DFT results

Task: estimate the ωB97M-V//ωB97X-D3(BJ) result for the gas-phase dissociative electron attachment e⁻ + Pd(allyl)H → Pd(allyl) + H⁻ (remark: not checked against measurements).
Answer: thermochemical threshold at 0 K 1.91 eV